First-principles data

ZnAl2GeO6 in R3, in the ZnAl2SnO6 lattice by DFT-PBEsol => lowest optical phonon at the zone centre (negative if imaginary) 102.0 cm⁻¹, mean electronic relative permittivity 4.030, long-wavelength refractive index (mean over directions) 2.007, birefringence (extraordinary less ordinary index) -0.045